First-principles data

According to HSE06, substitutional Mn on the Ga site (MnGa) in monoclinic indium gallium zinc oxide InGaZnO4 (space group P2/m) (Ga and Zn ordered in rows, charge -1, spin 5/2, about Cs symmetry, nucleus: Mn with 5 O at 2.06 to 2.27 Å, part of the defect and with the most spin) has a spin-up minus spin-down electron count in the atom's Voronoi cell of 4.633 electrons, an integrated s spin density inside the atomic PAW sphere of 0.021 electrons, an integrated p spin density inside the atomic PAW sphere of 0.038 electrons and a d contribution to the site's PAW-sphere spin magnetisation of 4.472 electrons. According to PBEsol on HSE06 geometries, the vacancy-Se pair (VP–SeP) in cubic InP (space group F-43m) (charge +1, spin 1/2, about C1 symmetry, nucleus: In with 2 P at 2.62 to 2.70 Å, 1 Se at 3.10 Å and 2 In at 3.14 to 3.29 Å, 3.14 Å from the atom with the most spin) (remark: this charge is never the stable one) has a spin-up minus spin-down electron count in the atom's Voronoi cell of 0.127 electrons. According to r²SCAN on HSE06 geometries, a Ti interstitial (Ti_i) in zinc-blende GaAs (charge +1, spin 3/2, about Td symmetry, nucleus: Ga with 4 As at 2.45 to 2.46 Å, 4.71 Å from the atom with the most spin, mean of 12 alike) has a spin-up minus spin-down electron count in the atom's Voronoi cell of 0.008 electrons. At the HSE06 level, the vacancy-Nb pair (VO–NbZr) in m-ZrO2 (charge 0, spin 1/2, on the O site with 4 Zr at a mean 2.21 Å, about C1 symmetry, nucleus: Zr with 6 O at 2.04 to 2.25 Å, 3.46 Å from the atom with the most spin) shows a spin-up minus spin-down electron count in the atom's Voronoi cell of 0.002 electrons and a d contribution to the site's PAW-sphere spin magnetisation of 0.003 electrons. According to HSE06, the vacancy-S pair (VSi–SC) in 4H-SiC (space group P63mc) (4H polytype, charge 0, spin 1, on the hexagonal site of C and the hexagonal site of Si, about Cs symmetry, nucleus: Si with 4 C at 1.83 to 1.90 Å, 1.83 Å from the atom with the most spin, mean of 2 alike) has a spin-up minus spin-down electron count in the atom's Voronoi cell of 0.001 electrons, an integrated s spin density inside the atomic PAW sphere of -0.003 electrons, an integrated p spin density inside the atomic PAW sphere of -0.007 electrons and a d contribution to the site's PAW-sphere spin magnetisation of 0.007 electrons. At the r²SCAN on HSE06 geometries level, the H-La pair (H_i–La_Hf) in hafnium zirconium oxide HfZrO4 (space group Pc) (polar orthorhombic phase, Hf and Zr in alternate (001) planes, charge -1, spin 1/2, about C1 symmetry, nucleus: Zr with 7 O at 2.07 to 2.30 Å, with the most spin) (remark: this charge is never the stable one) shows a spin-up minus spin-down electron count in the atom's Voronoi cell of 0.292 electrons. According to r²SCAN on HSE06 geometries, the Mg-Fe pair (MgGa–FeGa) in monoclinic Ga2O3 (charge -1, spin 5/2, on the Ga site with 6 O at a mean 2.00 Å and the Ga site with 6 O at a mean 2.00 Å, about C1 symmetry, nucleus: Fe with 6 O at 1.89 to 2.17 Å, part of the defect and with the most spin) has a spin-up minus spin-down electron count in the atom's Voronoi cell of 4.185 electrons. According to DD-PBE0 on HSE06 geometries, the Ta-N pair (TaHf–NO) in ferroelectric orthorhombic HfO2 (charge +1, spin 1/2, on the O site with 3 Hf at a mean 2.10 Å, about C1 symmetry, nucleus: Hf with 6 O at 2.03 to 2.24 Å and 1 N at 2.25 Å, 2.25 Å from the atom with the most spin) (remark: the electron may be partly the host's own) has a spin-up minus spin-down electron count in the atom's Voronoi cell of -0.006 electrons. At the DD-PBE0 on HSE06 geometries level, the Zn-Mn pair (ZnGa–MnGa) in wurtzite GaN (space group P63mc) (charge 0, spin 3/2, about Cs symmetry, nucleus: Mn with 4 N at 1.81 to 1.94 Å, part of the defect and with the most spin) shows a spin-up minus spin-down electron count in the atom's Voronoi cell of 2.990 electrons. According to DD-PBE0 on HSE06 geometries, the Zr-P pair (ZrSi–PSi) in α-quartz SiO2 (space group P3221) (charge 0, spin 1/2, about C1 symmetry, nucleus: Si with 4 O at 1.61 to 1.63 Å, 3.02 Å from the atom with the most spin) (remark: this charge is never the stable one) has a spin-up minus spin-down electron count in the atom's Voronoi cell of 0.011 electrons. At the PBEsol on HSE06 geometries level, Ga on Si's site next to Se on Si's site in diamond cubic Si (space group Fd-3m) (charge 0, spin 1/2, about C3v symmetry, nucleus: Si with 4 Si at 2.35 to 2.36 Å, 3.86 Å from the atom with the most spin, mean of 3 alike) (remark: probably depends on the cell's size) shows a spin-up minus spin-down electron count in the atom's Voronoi cell of 0.009 electrons. According to HSE06, substitutional Cr on the Si site (CrSi) in zinc-blende SiGe (an ordered alloy, charge 0, spin 1, about Td symmetry, nucleus: Ge with 3 Si at 2.39 Å and 1 Cr at 2.48 Å, 2.48 Å from the atom with the most spin, mean of 4 alike) (remark: may be spin-contaminated) has a spin-up minus spin-down electron count in the atom's Voronoi cell of -0.202 electrons, an integrated s spin density inside the atomic PAW sphere of -0.024 electrons, an integrated p spin density inside the atomic PAW sphere of -0.132 electrons and a d contribution to the site's PAW-sphere spin magnetisation of 0.007 electrons. According to HSE06, substitutional Os on the Al site (OsAl) in w-AlN (charge -1, spin 1, about C3v symmetry, nucleus: Os with 4 N at 2.11 to 2.17 Å, part of the defect and with the most spin) has a spin-up minus spin-down electron count in the atom's Voronoi cell of 1.337 electrons, an integrated s spin density inside the atomic PAW sphere of 0.067 electrons, an integrated p spin density inside the atomic PAW sphere of 0.031 electrons, a d contribution to the site's PAW-sphere spin magnetisation of 1.109 electrons and a f-projected spin magnetization within the atom's PAW sphere of -0.004 electrons. According to DD-PBE0 on HSE06 geometries, the In-In pair (InSn–InSn) in rutile SnO2 (space group P42/mnm) (charge -1, spin 1/2, about Cs symmetry, nucleus: Sn with 6 O at 2.03 to 2.07 Å, 4.68 Å from the atom with the most spin) has a spin-up minus spin-down electron count in the atom's Voronoi cell of -0.001 electrons. According to PBEsol on HSE06 geometries, the Sr-F pair (SrLa–FO) in hexagonal La2O3 (space group P-3m1) (charge +1, spin 1/2, on the O site with 6 La at a mean 2.73 Å, about C1 symmetry, nucleus: F with 5 La at 2.79 to 2.83 Å, 1 Sr at 2.82 Å and 6 O at 3.05 to 3.18 Å, part of the defect, 3.98 Å from the atom with the most spin) (remark: a lower, rearranged state exists) has a spin-up minus spin-down electron count in the atom's Voronoi cell of 0.000 electrons. According to HSE06, Ta on Ge's site in diamond-cubic Ge (space group Fd-3m) (at the measured lattice, charge -1, spin 1, about Td symmetry, nucleus: Ge with 4 Ge at 2.44 to 2.45 Å, 4.03 Å from the atom with the most spin, mean of 12 alike) has a spin-up minus spin-down electron count in the atom's Voronoi cell of 0.015 electrons, an integrated s spin density inside the atomic PAW sphere of 0.006 electrons and an integrated p spin density inside the atomic PAW sphere of 0.005 electrons. According to r²SCAN on HSE06 geometries, Si on Ga's site next to a vacancy of P in zinc-blende GaP (space group F-43m) (charge -1, spin 1/2, about C1 symmetry, nucleus: P with 4 Ga at 2.35 to 2.40 Å, 2.4 Å from the atom with the most spin, mean of 2 alike) (remark: a lower, rearranged state exists) has a spin-up minus spin-down electron count in the atom's Voronoi cell of 0.043 electrons. According to r²SCAN on HSE06 geometries, substitutional Re on the Ti site (ReTi) in tetragonal TiSrO3 (space group I4/mcm) (charge 0, spin 3/2, about C4h symmetry, nucleus: Ti with 6 O at 1.93 to 1.96 Å, 3.92 Å from the atom with the most spin, mean of 6 alike) (remark: some of the distortion may be the host's own) has a spin-up minus spin-down electron count in the atom's Voronoi cell of 0.061 electrons. At the r²SCAN on HSE06 geometries level, N on O's site next to Y on Hf's site in HfSiO4 (space group I41/amd) (charge 0, spin 1, about Cs symmetry, nucleus: Hf with 7 O at 2.04 to 2.30 Å and 1 N at 2.23 Å, 2.23 Å from the atom with the most spin) shows a spin-up minus spin-down electron count in the atom's Voronoi cell of -0.020 electrons. At the PBEsol on HSE06 geometries level, substitutional Tc on the In site (TcIn) in bixbyite In2O3 (space group Ia-3) (charge +3, spin 1/2, on the In site with 6 O at a mean 2.19 Å, about C2 symmetry, nucleus: Tc with 6 O at 1.78 to 2.18 Å, part of the defect and with the most spin) shows a spin-up minus spin-down electron count in the atom's Voronoi cell of 0.683 electrons. At the HSE06 level, the F-Al pair (FO–AlSi) in tetragonal ZrSiO4 (space group I41/amd) (charge -1, spin 1/2, about Cs symmetry, nucleus: Al with 3 O at 1.70 to 1.71 Å and 1 F at 1.74 Å, part of the defect, 3.86 Å from the atom with the most spin) shows a spin-up minus spin-down electron count in the atom's Voronoi cell of 0.001 electrons. At the r²SCAN on HSE06 geometries level, Si on N's site next to Ti on Si's site in beta-Si3N4 (space group P63/m) (charge +2, spin 3/2, on the N site with 3 Si at a mean 1.74 Å, about Cs symmetry, nucleus: Si with 4 N at 1.73 to 1.75 Å, 4.14 Å from the atom with the most spin, mean of 2 alike) (remark: the ground state is unsure) shows a spin-up minus spin-down electron count in the atom's Voronoi cell of 0.008 electrons. At the HSE06 level, the vacancy-N pair (VY–NO) in cubic Y2O3 (charge +1, spin 1/2, on the Y site with 6 O at a mean 2.28 Å, about C1 symmetry, nucleus: Y with 6 O at 2.16 to 2.80 Å, 3.72 Å from the atom with the most spin) shows a spin-up minus spin-down electron count in the atom's Voronoi cell of 0.002 electrons, an integrated p spin density inside the atomic PAW sphere of 0.001 electrons and a d contribution to the site's PAW-sphere spin magnetisation of 0.001 electrons.